{"compound": "Cu2HgGeS2Se2", "space_group": "Fmm2", "system": "on the lattice of Cu2HgSnS2Se2", "method": "HSE06 hybrid DFT", "calculated smallest direct gap [eV]": 0.768}
{"compound": "LuInTa2O8", "space_group": "Cm", "method": "r2SCAN meta-GGA", "calculated smallest direct gap [eV]": 4.883}
{"compound": "rhombohedral germanium telluride", "system": "+3.6% shear strain between [11-20] and [1-100]", "method": "HSEsol", "calculated smallest direct gap [eV]": 1.067}
{"compound": "Be2Cd3Se2Te3", "space_group": "Imm2", "system": "at 2 GPa", "method": "HSE06 hybrid DFT", "calculated smallest direct gap [eV]": 1.814}
{"compound": "gallium(III) telluride", "space_group": "Imm2", "method": "r2SCAN meta-GGA", "calculated smallest direct gap [eV]": 0.741}
{"compound": "ScLu2AlO6", "space_group": "C2/m", "method": "HSE06 hybrid DFT", "calculated smallest direct gap [eV]": 5.527}
{"compound": "GaAlNP", "space_group": "Pmc21", "system": "at 9 GPa", "method": "mBJ", "calculated smallest direct gap [eV]": 1.376}
{"compound": "Ga4PAs2Sb", "space_group": "P-4m2", "method": "r2SCAN0", "calculated smallest direct gap [eV]": 1.960}
{"compound": "LiYPtSi", "space_group": "F-43m", "method": "AM05", "calculated smallest direct gap [eV]": 1.498}
{"compound": "KNa2Au3P2", "space_group": "R-3m", "system": "+3% shear strain between [1-100] and [0001]", "method": "r2SCAN+SOC", "calculated smallest direct gap [eV]": 0.496}
{"compound": "ordered SnMgS1.5Se0.5", "space_group": "Pmm2", "method": "r2SCAN+SOC", "calculated smallest direct gap [eV]": 0.460}
{"compound": "Ruddlesden–Popper antiperovskite Li7O2Br3", "method": "r2SCAN+D4", "calculated smallest direct gap [eV]": 5.633}